Simulation summary

TiV3Mn8 (space group P-4m2, #115) by r²SCAN => near-Fermi-level density of states (DOS, window half-width ≈ 0.4 eV) 1.392 states/eV per atom
Zr6CN5 (space group C2/m, #12), -2% uniaxial strain along [010] by r²SCAN => near-Fermi-level density of states (DOS, window half-width ≈ 0.4 eV) 0.271 states/eV per atom, energy difference ΔE with respect to the unstrained lattice 6.367 meV/atom, uniaxial stress σ (positive in tension) -8.271 GPa
C8H6N2S6 (space group P21/c, #14), at 1 GPa by r²SCAN+D3(BJ) => frequency of the lowest Γ-point optical mode (negative values denote imaginary frequencies) 31.12 cm-1
Sc2FeIr (space group P4/mmm, #123) by GGA-PBEsol => near-Fermi-level density of states (DOS, window half-width ≈ 0.2 eV) 0.955 states/eV per atom, avg. Fermi velocity vF 3.050 10⁵ m/s, spin polarization around the Fermi energy -64.10 %, Voigt–Reuss–Hill shear modulus 70.07 GPa, VRH Young's modulus 181.4 GPa, elastic tensor component C11 233.2 GPa
C6H6N2O2 (space group Pna21, #33), at 2 GPa by rVV10 (remark: doubtful: two programs disagree under rVV10) => me* 2.69 m₀
magnesium metagermanate (space group R3, #146) by GGA-PBEsol => me* 0.31 m₀
Mg2Al2CdS6 (space group C2/m, #12) by GGA-PBEsol => me* 0.36 m₀
Hf6Co4Cu5Au (space group Amm2), -2.4% uniaxial strain along [001] by r²SCAN+rVV10 => atomic volume 15.2 Å3/atom
Ir2MnZn5 (space group I4/mmm) by GGA-PBEsol => magnetic moment per atom 0.45 Bohr magnetons per atom
PtNi3Se6 (space group R3) by r²SCAN+rVV10 => atomic volume 17.9 Å3/atom
MnIrCoPb (space group F-43m) by HSE => near-Fermi-level density of states (DOS, window half-width ≈ 0.2 eV) 0.361 states/eV per atom, spin polarization around the Fermi energy -2.50 %, Voigt–Reuss–Hill shear modulus 52.32 GPa, VRH Young's modulus 139.2 GPa, elastic tensor component C11 172.0 GPa, elastic tensor component C12 118.6 GPa
sodium aluminum tungstate (space group P-3m1, #164), on the lattice of InAlW2O8 by r²SCAN => onset of the high-absorption region (α ≥ 10/μm) 5.181 eV, R(589 nm) 9.053 %, RI at 589 nm 1.861, optical extinction coefficient at a wavelength of 589 nm 0.000, RI at 193 nm 1.806, optical extinction coefficient at a wavelength of 193 nm 0.810; vs experimental value: unstrained NaAlW2O8 (orthorhombic): refractive index 1.702 (at 589 nm, greatest principal value)
Mg2Al6N (space group Fm-3m, #225) by rMS-RPBEl => atomic volume 16.4 Å3/atom
MgSc3O (space group Cmcm, #63) by r²SCAN => near-Fermi-level density of states (DOS, window half-width ≈ 0.2 eV) 0.681 states/eV per atom, total energy with respect to the Pm-3m structure 57.59 meV/atom
TaTi2Mo13 (space group P4/mmm) by HSE => atomic volume 15.5 Å3/atom
TaNbS5 (space group P4/nmm, #129) by GGA-PBEsol (remark: without LO-TO splitting) => highest optical phonon frequency at Γ 496 cm-1
TiFeCoIn (space group F-43m, #216), on the lattice of TiFeCoAl by WC => near-Fermi-level density of states (DOS, window half-width ≈ 0.2 eV) 0.225 states/eV per atom, avg. Fermi velocity vF 2.503 10⁵ m/s, maximum spin magnetic moment on a single atom 0.000 Bohr magnetons
Na2LiWO3H3 (space group R3, #146) by GGA-PBEsol => me* 3.21 m₀
Pd2CuGa (space group P4/mmm, #123), -0.8% biaxial strain in the (001) plane by PET-OMat-S (machine-learned potential) => energy difference ΔE with respect to the unstrained lattice 0.864 meV/atom, average of the two in-plane principal stresses (tension taken as positive) -1.194 GPa
BaLaTi2O5 (space group P4/mmm, #123) by SevenNet-l3i5 (machine-learned potential) (remark: without LO-TO splitting) => highest optical phonon frequency at Γ 454 cm-1
Mo3Rh2Ni (space group P-6m2, #187) by r²SCAN => heat of formation 0.02 eV per atom
Ir7Ag (space group Fm-3m, #225) by r²SCAN => crystal density 20.82 g/cm^3, average nearest-neighbor distance 2.737 Å, lattice parameter a 7.740 Å, Ir-site bond length averaged over the 12 nearest neighbours 2.737 Å
carbon diselenide (space group P42/mnm, #136) by HSEsol => calculated E_gap 2.91 eV
SrMgYTaO6 (space group F-43m, #216) by SCAN => me* 0.86 m₀
Te2SeSO8 (space group Cm) by HSE => calculated E_gap 4.22 eV
PdPt3Si4 (space group P-1, #2), -1.5% uniaxial strain along [100] by HSE => calculated E_gap 0.00 eV
Ag2LaSbTe3S (space group Pm, #6) by r²SCAN => atomic volume 28.9 Å3/atom
Ru3Ir2Co2 (space group R-3m, #166) by r²SCAN+rVV10 => calculated E_gap 0.00 eV
La3PtGa5 (space group P-62m, #189) by MVS => near-Fermi-level density of states (DOS, window half-width ≈ 0.2 eV) 0.373 states/eV per atom
Ta4CrFe3 (space group I4/mmm, #139), I4/mmm order with 42% unlike pairs by MACE-MPA-0 (machine-learned potential) => atomic volume 14.4 Å3/atom
Ba2RhPdSn4 (space group Amm2, #38) by r²SCAN => heat of formation -0.72 eV per atom
Sc3Au2Cu (space group P-3m1) by r²SCAN+rVV10 => heat of formation -0.68 eV per atom